First-principles data

crystal  space group  case  theory  remark  result
Al2 Ga3 N4 P1  Cm, No. 8  -  HSE06  -  theoretical smallest valence-to-conduction band gap at the same k-point 1.417 eV; orientationally averaged effective hole mass (harmonic average) 0.379 mₑ
InTe (indium(II) telluride)  Pnnm, No. 58  -  PBEsol  without LO-TO splitting  top zone-centre optical mode 159 1/cm
Br2 Hf2 Hg1 I2  C2/m, No. 12  -  HSE06  doubtful: it relaxed to a cell whose proportions differ from the given one's by over 8%  average electron effective mass 0.58 mₑ
Cl2 Rb1  C2/m, No. 12  -  HISS  -  theoretical energy gap 5.09 eV
Al7 As3 P4  R3, No. 146  -  SevenNet-l3i5 (machine-learned potential)  -  bulk elastic modulus 80 GPa
ordered Mo0.75W0.25S3  P1, No. 1  -  PBEsol  without LO-TO splitting  top zone-centre optical mode 555 1/cm
Ga2 Rh1 Ru1  P4/mmm, No. 123  -  r2SCAN  -  ρ_ph(300 K) in the ab plane 5.300 micro-ohm cm; phonon-limited electrical resistivity ρ_c at 300 K 6.332 micro-ohm cm; electron-phonon coupling strength λ 0.180; electron MFP at 300 K 22.31 nm
As1 Ga4 P1 Sb2  P3m1, No. 156  -  HSE06  -  enthalpy of formation -0.29 eV/atom
Cl6 Pb1 Tl2  P-3m1, No. 164  -  PBEsol  doubtful  orientationally averaged effective hole mass (harmonic average) 1.662 mₑ
PtNi3O6  R3  +1% biaxial strain in the (0001) plane  PBEsol  -  maximum site-projected spin moment 1.258 μB; elastic strain energy 1.887 meV per atom; avg. in-plane stress (+ = tension) 3.182 GPa
Cd1 Cu2 Ge1 S1 Se3  Cm, No. 8  under 3 GPa  r2SCAN  without LO-TO splitting  top zone-centre optical mode 361 1/cm
Br1 Cl5 Mn1 Tl2  I4mm, No. 107  -  HSE06  -  maximum site-projected spin moment 3.264 μB